compound & case & theory & remark & initial-state O 1s core-level shift (CLS) from the mean O binding energy in the defect-free film [eV] & initial-state O 1s core-level shift (CLS) from the same atom's binding energy in the pristine structure [eV] \\
\hline
In-Ga-Zn oxide (amorphous, 2:1:3 metal atomic ratio) & O atom (bonded to 1 In, 1 Ga and 2 Zn; 2.72 Å from the defect) at an O vacancy (charge 0; the missing O was bonded to 2 In, 1 Ga and 1 Zn; nearest metals In at 2.3 Å, In at 2.4 Å, Zn at 2.5 Å, Ga at 3.0 Å and Zn at 3.2 Å) & r²SCAN & not checked against measurements; a learned potential made the glass; with the core hole its sign may differ & 0.40 & 0.28 \\
a-GaZnO (Ga:Zn = 1:1) & O atom (bonded to 1 Ga and 2 Zn; 3.12 Å from the defect) at an O vacancy (charge +2; the missing O was bonded to 2 Ga and 1 Zn; nearest metals Ga at 1.8 Å, Zn at 2.5 Å, Ga at 2.6 Å, Ga at 2.7 Å and Ga at 3.4 Å) & r²SCAN & not checked against measurements; a learned potential made the glass; includes a lasting rearrangement of the glass; without the cell's charged background, about 0.2 eV higher per unit of positive charge; with the core hole its sign may differ & -0.24 & -0.11 \\
In-Ga-Zn oxide (amorphous, 1:4:1 metal atomic ratio) & O atom (bonded to 3 Ga; 2.59 Å from the defect) at an O vacancy holding one H (charge -1; as H on metal; the missing O was bonded to 1 In and 3 Ga; nearest metals Ga at 1.8 Å, Ga at 2.0 Å, In at 2.5 Å, Ga at 2.5 Å and Ga at 3.1 Å) & r²SCAN & not checked against measurements; a learned potential made the glass; metals trap two of the electrons, and in HSE06 such forms are almost never as stable as charge +1; without the cell's charged background, about 0.2 eV higher per unit of positive charge; with the core hole its sign may differ & 0.15 & 0.16 \\
amorphous Ga-Zn oxide (Ga:Zn = 1:2) & O atom (bonded to 4 Zn; 3.11 Å from the defect) at interstitial H (charge -1; as a hydroxyl; nearest metals Zn at 2.2 Å, Zn at 2.4 Å, Zn at 2.5 Å, Zn at 2.6 Å and Zn at 2.7 Å) & r²SCAN & not checked against measurements; a learned potential made the glass; metals trap two of the electrons, and in HSE06 such forms are almost never as stable as charge +1; includes a lasting rearrangement of the glass; without the cell's charged background, about 0.2 eV higher per unit of positive charge; with the core hole its sign may differ & 0.19 & 0.16 \\